crystal & space group & method & theoretical electronic band gap [eV] \\
\hline
TlAcTe2 & No. 194 & hybrid DFT (HSE06) & 1.9 \\
Cs2LiLuBr6 & No. 225 & hybrid DFT (HSE06) & 5.6 \\